DFT results

* montroydite (HgO) [Pnma], -1% biaxial strain in the (001) plane: HSE06+D3 calculated minimum direct energy gap 3.040 eV, energy difference ΔE with respect to the unstrained lattice 0.883 meV/atom, mean in-plane stress σ∥ (positive = tensile) -0.764 GPa